La5MgIn6 (Immm)
functional: r²SCAN
interband ε2 (0.5 eV): 51
interband ε2 (0.75 eV): 48
interband ε2 (1 eV): 43
interband ε2 (1.25 eV): 35
interband ε2 (1.5 eV): 31
interband ε2 (2 eV): 27

LaSc2Cu2Ga2 (R-3m)
functional: r²SCAN
interband ε2 (0.5 eV): 21
interband ε2 (0.75 eV): 29
interband ε2 (1 eV): 26
interband ε2 (1.25 eV): 33
interband ε2 (1.5 eV): 26
interband ε2 (2 eV): 19

Y5Ta2O12 (C2/m)
functional: r²SCAN
interband ε2 (0.5 eV): 0.00
interband ε2 (0.75 eV): 0.00
interband ε2 (1 eV): 0.00
interband ε2 (1.25 eV): 0.01
interband ε2 (1.5 eV): 0.02
interband ε2 (2 eV): 0.00

CsCl-type LuMg
functional: r²SCAN
interband ε2 (3 eV): 10
interband ε2 (5 eV): 3.4

Ba₂Pt₄ZnAs₃ (P4̄m2)
functional: r²SCAN
interband ε2 (3 eV): 11
interband ε2 (5 eV): 6.2

tricopper silicide (Cu₃Si) (P6₃/mmc)
functional: r²SCAN
interband ε2 (0.5 eV): 69
interband ε2 (0.75 eV): 23
interband ε2 (1 eV): 10
interband ε2 (1.25 eV): 6.6
interband ε2 (1.5 eV): 5.4
interband ε2 (2 eV): 12

VFe₂Ru (F4̄3m)
functional: r²SCAN
interband ε2 (0.5 eV): 107
interband ε2 (0.75 eV): 59
interband ε2 (1 eV): 48
interband ε2 (1.25 eV): 38
interband ε2 (1.5 eV): 39
interband ε2 (2 eV): 27

ThPd₆Pb (P4/mmm)
functional: r²SCAN
interband ε2 (3 eV): 16
interband ε2 (5 eV): 9.0

YNiGa₃Al (Cmcm)
functional: r²SCAN
interband ε2 (3 eV): 18
interband ε2 (5 eV): 8.4

Mg4ZrPt15 (P4/mmm)
functional: r²SCAN
interband ε2 (0.5 eV): 75
interband ε2 (0.75 eV): 51
interband ε2 (1 eV): 35
interband ε2 (1.25 eV): 31
interband ε2 (1.5 eV): 28
interband ε2 (2 eV): 33

Hf4NiSi (I422)
functional: r²SCAN
interband ε2 (3 eV): 13
interband ε2 (5 eV): 7.9

La₂NiIr (Amm2)
functional: r²SCAN
interband ε2 (3 eV): 16
interband ε2 (5 eV): 7.6